1. CaRhSn2 [P21/m]: PBEsol+DMFT maximum dynamically screened moment of a d shell in the paramagnetic state 0.046 μB, largest instantaneous d-shell magnetic moment 1.096 μB, quasiparticle mass enhancement 1/Z 1.034
2. tantalum vanadium silicide (TaVSi) [No. 129], (100) surface plane, 5.3 Å thin film: PBEsol+DMFT maximum dynamically screened moment of a d shell in the paramagnetic state 0.574 μB, largest instantaneous d-shell magnetic moment 2.041 μB, quasiparticle mass enhancement 1/Z 1.273